DFT results

Within r2SCAN meta-GGA, CdHgS2 (space group P3m1) is found to have a calculated band gap of 0.51 eV.